## Cd6PAs3 [R-3m]
SevenNet-0 (machine-learned potential) results
ΔHf: 0.05 eV atom⁻¹

## Sr2AgAuSb2 [P-6m2, no. 187]
PBE results
ΔHf: -0.83 eV atom⁻¹

## Li2Co3NbO8 [R-3m]
r²SCAN results
remark: doubtful: it includes the strain energy of another functional's geometry
ΔHf: -1.90 eV atom⁻¹

## K3BrI2 [P-3m1, no. 164]
MACE-MPA-0 (machine-learned potential) results
ΔHf: -1.71 eV atom⁻¹

## BaAl2PbO6 [I-42m, no. 121]
r²SCAN results
remark: doubtful: it includes the strain energy of another functional's geometry
ΔHf: -2.46 eV atom⁻¹

## Co5Al2Cu [P3m1, no. 156]
PBE results
remark: doubtful: it includes the strain energy of another functional's geometry
ΔHf: -0.06 eV atom⁻¹

## HfPN3 [Amm2, no. 38]
PET-MAD-S 1.6 (machine-learned potential) results
ΔHf: -1.08 eV atom⁻¹

## Tb2VB4 [Ibam]
PBE results
ΔHf: 0.07 eV atom⁻¹

## HfSi5N8 [I-4, no. 82]
PBE results
ΔHf: -0.93 eV atom⁻¹

## As4AlGaN3P3 [P3m1, no. 156]
LDA results
ΔHf: 0.11 eV atom⁻¹

## Cd3Bi2 [Pn-3m, no. 224]
PBEsol results
ΔHf: 0.22 eV atom⁻¹

## Zr3GeO8 [Pmmm, no. 47]
PBEsol results
ΔHf: -2.99 eV atom⁻¹

## WReO6 [Fm-3m]
PBE results
ΔHf: -1.87 eV atom⁻¹

## GaAlO3 [I4/mcm]
PBE results
ΔHf: -1.97 eV atom⁻¹

## Si7Ge3Sn4 [R3m, no. 160]
PET-OMAD-S (machine-learned potential) results
ΔHf: 0.12 eV atom⁻¹

## Pd2CoNi [P-6m2, no. 187]
SevenNet-0 (machine-learned potential) results
ΔHf: 0.09 eV atom⁻¹

## Pd2BiSb [P-6m2, no. 187]
PBE results
ΔHf: -0.35 eV atom⁻¹

## AsAlNP [R3m, no. 160]
LDA results
ΔHf: -0.09 eV atom⁻¹

## In4PAs3 [Pmm2, no. 25]
AM05 results
ΔHf: -0.21 eV atom⁻¹

## ZrTaCN [R3m, no. 160]
LAK results
ΔHf: -1.18 eV atom⁻¹

## Ca2SnSe6O, sheet
PBEsol+D3(BJ) results
remark: doubtful: it includes the strain energy of another functional's geometry
ΔHf: -0.53 eV atom⁻¹

## V3CN2 [C2/m, no. 12]
r²SCAN results
ΔHf: -0.98 eV atom⁻¹

## In2AlP2Bi [P3m1, no. 156]
PBEsol results
remark: doubtful: it includes the strain energy of another functional's geometry
ΔHf: -0.11 eV atom⁻¹

## Ca4PSbO [I4mm, no. 107]
MACE-MPA-0 (machine-learned potential) results
ΔHf: -1.69 eV atom⁻¹

## GaAlAs2 [P3m1, no. 156], ordered P3m1 structure with 33% unlike-atom pairs
SevenNet-l3i5 (machine-learned potential) results
ΔHf: -0.42 eV atom⁻¹

## GaInO3 [R32, no. 155]
PBEsol results
ΔHf: -1.77 eV atom⁻¹

## Cd2HgF6 [C2/c, no. 15]
PBEsol results
ΔHf: -1.92 eV atom⁻¹

## CdPtCl6 [R-3m, no. 166]
PET-MAD-S 1.6+D3(BJ) (machine-learned potential) results
ΔHf: -0.91 eV atom⁻¹

## InCo7O12 [Im-3, no. 204]
PBE+U results
ΔHf: -1.26 eV atom⁻¹

## Cs5NaSe3 [P-62m, no. 189]
PET-MAD-S 1.6 (machine-learned potential) results
ΔHf: -1.16 eV atom⁻¹

## Pb3ZrHf2O9 [Pmm2]
r²SCAN results
ΔHf: -2.74 eV atom⁻¹

## TaNb3P4 [Cc, no. 9], ordered Cc structure with 38% unlike-atom pairs
r²SCAN results
remark: doubtful: it includes the strain energy of another functional's geometry
ΔHf: -1.07 eV atom⁻¹